| Formula | Space group | System | Method | Remark | Result |
|---|---|---|---|---|---|
| elementary reaction SiH2Cl2* → SiHCl2* + H* on the Si-terminated (111) surface of C54-phase TiSi2 at a preadsorbed I coverage of 5.9 nm⁻² | - | 1.36 nm² cell | harmonic transition-state theory on optB88-vdW//rev-vdW-DF2 | the same calculation in rev-vdW-DF2 missed its lab check on clean surfaces' barriers; the layer has a lower arrangement that the search missed; the surface itself rearranges; counts from the reactant's rearranged layer; the top may be too high, as its layer is in a higher form than the reactant's | log10(reaction probability per collision from the gas) at 300 °C, site blocking by the layer ignored -10.1 |
| intermediate of the gas-phase protolysis Ru(C2H5)Cp(CO)2 + CH3OH → Ru(CH3O)Cp(CO)2 + C2H6 | - | singlet, in which the incoming O or N is bound to a CO's carbon | ωB97M-V//ωB97X-D3(BJ) | not checked against measurements | enthalpy change from the free reactants at 298 K 39.0 kJ mol⁻¹ |
| monoclinic Ga2O3 | - | indium incorporated on the gallium sublattice paired with calcium incorporated on the gallium sublattice (In_Ga–Ca_Ga), charge -1, on the Ga site with 6 O at 1.94 to 2.07 Å, atom: O with 2 Ga at 1.83 to 2.00 Å, 1 In at 2.17 Å and 1 Ca at 2.27 Å, 2.2 Å from the defect | r²SCAN | - | ground-state q_Bader(O) -1.33 e; defect-induced change in the Bader charge on oxygen -0.02 e |
| bare Mo(110) | - | band of the antisymmetric C-H stretch of CH3 bonded to Al (2 modes per cell) at the reacting site after the step AlMe2(OiPr) → AlMe(OiPr)* + Me*, 1.1 nm² cell | rev-vdW-DF2 | such values missed their lab check in r2SCAN+rVV10; the product may have lower forms | intensity-weighted ⟨ν̃_harm⟩ 3006 cm⁻¹ |
| aqueous half-reaction [TiF2(OH)2(H2O)2] + H⁺ + e⁻ ⇌ [TiF2(OH)(H2O)3] | - | - | ωB97M-V/SMD//B3LYP-D4 with 12 explicit outer waters | the method's mean absolute error on like measurements is 0.19 V | standard electrode potential vs SHE 0.04 V |
| zinc-blende Si0.5Ge0.5 | - | nickel incorporated on the silicon sublattice (Ni_Si), an ordered alloy, charge -1, spin 1/2, about Cs symmetry, nucleus: Si with 4 Ge at 2.40 to 2.43 Å, 3.96 Å from the atom with the most spin, mean of 2 alike | r²SCAN on HSE06 geometries | not the lowest state that a search found; not HSE06's ground state | ∫(ρ↑ − ρ↓) dV over the atom's Voronoi cell -0.005 electrons |
| I/Al(100) with 0.8 I atoms nm⁻² adsorbed on the originally clean surface | - | removal of one surface atom as AlI(g), 1.27 nm² cell | rev-vdW-DF2//r²SCAN+rVV10 | not checked against measurements; an upper bound | ΔE_rem (minimum over sites found, any ligands supplied by the surface) 2.17 eV |
| wurtzite GaN | - | interstitial fluorine paired with lithium incorporated on the gallium sublattice (F_i–Li_Ga), charge -2, spin 1/2, about Cs symmetry, nucleus: N with 4 Ga at 1.93 to 1.98 Å, 2.84 Å from the atom with the most spin, mean of 2 alike | PBEsol on HSE06 geometries | - | isotropic ¹⁴N hfcc 1.94 MHz; dipolar hyperfine coupling T of ¹⁴N (A∥ = A_iso + 2T) 1.24 MHz; ¹⁴N nuclear quadrupole coupling constant -0.42 MHz; ∫(ρ↑ − ρ↓) dV over the atom's Voronoi cell 0.020 electrons |
| amorphous In-Ga-Zn-O (In:Ga:Zn = 3:1:1) | - | H atom (neighbours Zn at 1.67 Å (which has 3 O), Zn at 2.00 Å (4 O); nearest O at 2.68 and 2.69 Å) at an O vacancy holding one H (charge 0; as H on metal; the missing O was bonded to 1 In and 3 Zn; nearest metals Zn at 2.0 Å, Zn at 2.0 Å, In at 2.2 Å, Zn at 2.8 Å and In at 3.0 Å) | LAK on r²SCAN geometries | a learned potential made the glass; it may ionize in a larger cell; this form is never the stable one in HSE06 | atomic s spin population ρ_s in the PAW sphere 0.022 electrons |
| polar orthorhombic (Pca21) Hf0.5Zr0.5O2 with La on 6.25% of the cation sites and W on 3.12% of the cation sites | - | stress-free, one quasi-random Zr15Hf14La2WO64 cell, uniform polarization reversal with oxygen crossing the cation planes, through Pbcm | r²SCAN | not checked against measurements | energy barrier for polarization reversal 151.9 meV per formula unit; total energy change on polarization reversal with the dopant configuration frozen 4.6 meV per formula unit; P_s along c (ΔP/2) 69.5 μC/cm² |
| clean m-ZrO2(-111) | - | reaction Zr* + 4 CH3SH(g) → Zr vacancy holding 4 H + Zr(SCH3)4(g) at a top Zr atom (originally bonded to 6 O), 1.33 nm² cell | HSE06-D3(BJ)//r²SCAN+rVV10 | r2SCAN+rVV10 missed its lab check on which materials etch | net reaction energy per atom removed 1.19 eV |
| clean ZrN(100) surface | - | ordered monolayer of the phosphonic acid C12H27O3P (R-PO(OH)2 → RPO3H* + ½ H2, R = dodecyl), 3.82 molecules per nm², 2 per cell | BEEF-vdW on rev-vdW-DF2 geometries | not checked against measurements | energy change per molecule on reaction of the gas with the uncoated surface (negative if energy is released) -4.30 eV; work function of the bare surface 2.71 eV |
| sapphire (Al2O3) | - | carbon incorporated on the oxygen sublattice paired with carbon incorporated on the oxygen sublattice (C_O–C_O), charge -1, spin 1/2, about C1 symmetry, nucleus: O with 4 Al at 1.83 to 2.10 Å, 3.56 Å from the atom with the most spin | HSE06 | - | ¹⁷O hyperfine coupling (A_xx + A_yy + A_zz)/3 -10.1 MHz; ¹⁷O dipolar hyperfine coupling T (A∥ = a_iso + 2T) -1.90 MHz; ∫(ρ↑ − ρ↓) dV over the atom's Voronoi cell 0.013 electrons; s contribution to the site's PAW-sphere spin magnetisation 0.001 electrons; net p-electron spin within the atom's projector augmented-wave sphere 0.008 electrons |
| monoclinic HfO2 | P21/c | fluorine incorporated on the oxygen sublattice paired with barium incorporated on the hafnium sublattice (F_O–Ba_Hf), on the O site with 3 Hf neighbours at a mean 2.08 Å, net spin 1 μB at charge +2 and 0 μB at charge +1 | r²SCAN | one charge would lose its carrier to a band; from an extrapolated curve; such values missed their lab check | lattice relaxation energy in charge state +2, starting from the relaxed structure of charge state +1 0.97 eV; Huang–Rhys factor on the q = +2 potential energy surface, starting from the q = +1 structure 37 |
| amorphous In-Ga-Zn oxide (In:Ga:Zn = 1:2:1) | - | O atom (bonded to 3 Ga; 3.27 Å from the defect) at an O vacancy (charge +2; the missing O was bonded to 2 In, 1 Ga and 1 Zn; nearest metals Ga at 2.1 Å, In at 2.3 Å, Zn at 2.6 Å, In at 3.1 Å and Zn at 3.3 Å) | r²SCAN | not checked against measurements; a learned potential made the glass; without the cell's charged background, about 0.2 eV higher per unit of positive charge; with the core hole its sign may differ | initial-state O 1s core-level shift (CLS) from the mean O binding energy in the defect-free film 0.22 eV; ΔE_B(O 1s, initial state) with respect to the same site in the defect-free cell -0.14 eV |
| wurtzite AlN | P63mc | hafnium incorporated on the aluminum sublattice paired with boron incorporated on the aluminum sublattice (Hf_Al–B_Al), charge 0, spin 1/2, about C1 symmetry, nucleus: B with 4 N at 1.58 to 1.71 Å, part of the defect, 3.16 Å from the atom with the most spin | HSE06 | in a test radical the isotropic part was over 25% off the all-electron value | ¹¹B Fermi contact term A_iso 54.5 MHz; axial part b of the boron-11 hyperfine tensor (where A∥ = a + 2b) 2.86 MHz |